DFT results

| Compound | Functional | Remark | Result |
|---|---|---|---|
| Bi<sub>2</sub>TeO<sub>6</sub>(010) on a monoclinic BiVO<sub>4</sub>(010) substrate | r2SCAN+rVV10 | - | work of separation W<sub>sep</sub> 1.51 J m-2; shortest interatomic distance across the interface 2.34 Å; interfacial dipole energy -0.506 eV |
| P42/mnm IrO2(110) on Fddd Ag2SO4(111) | r2SCAN+rVV10 | - | shortest interatomic distance across the interface 2.07 Å; interfacial dipole energy 1.11 eV |
| V(110) on top of TiO<sub>2</sub>(110) (brookite type) | r2SCAN+rVV10 with HSE06 band edges | - | n-type Schottky barrier 0.256 eV |
| Fm-3m Cu(110) on R-3m KHoS2(10-14), fit 2 | r2SCAN+rVV10 with HSE06 band edges | this method failed a lab check: a barrier's change between two metals on one substrate; 4f levels left out | n-type Schottky barrier 0.683 eV; p-type Schottky barrier 2.50 eV |
| Al(111) on a CuBSe<sub>2</sub>(110) substrate | r2SCAN+rVV10 | - | shortest interatomic distance across the interface 2.24 Å; interfacial dipole energy -0.571 eV |
| InSb(110) on a PrScO<sub>3</sub>(100) substrate | r2SCAN+rVV10 | - | work of separation W<sub>sep</sub> 0.518 J m-2; shortest interatomic distance across the interface 2.08 Å; interfacial dipole energy 0.875 eV |
| 2D heterostructure SiH/MgAl<sub>2</sub>S<sub>4</sub> | r2SCAN+rVV10 | - | areal binding energy 8.19 meV/Å^2; van der Waals gap 2.78 Å; interface dipole potential step 0.0299 eV |
| hexagonal Si<sub>3</sub>N<sub>4</sub>(11-20) on a CsAu(110) substrate | r2SCAN+rVV10 | - | work of separation W<sub>sep</sub> 1.58 J m-2; shortest interatomic distance across the interface 2.07 Å; interfacial dipole energy 5.59 eV |
| Nb(110) on top of Zr-terminated orthorhombic perovskite-type CaZrO<sub>3</sub>(010) | r2SCAN+rVV10 with HSE06 band edges | - | n-type Schottky barrier 1.56 eV |
| TiAl<sub>3</sub>(101) on a BaSi<sub>2</sub>O<sub>5</sub>(100) substrate | r2SCAN+rVV10 with HSE06 band edges | this method failed a lab check: a barrier's change between two metals on one substrate | n-type Schottky barrier 0.938 eV; p-type Schottky barrier 5.74 eV |
| 2D heterostructure WSSe/MgAl<sub>2</sub>Se<sub>4</sub> | HSE06 with r2SCAN's spin-orbit shift | - | computed bandgap of MgAl<sub>2</sub>Se<sub>4</sub> 2.10 eV; computed bandgap of WSSe 1.90 eV |
| Hf<sub>2</sub>N<sub>2</sub>S(0001) with a BaPdS<sub>2</sub>(110) overlayer, fit 2 | r2SCAN+rVV10 with HSE06 band edges | - | valence band discontinuity ΔE<sub>v</sub> (positive if higher in BaPdS<sub>2</sub>) 0.220 eV; conduction band discontinuity ΔE<sub>c</sub> (positive if higher in BaPdS<sub>2</sub>) -0.327 eV |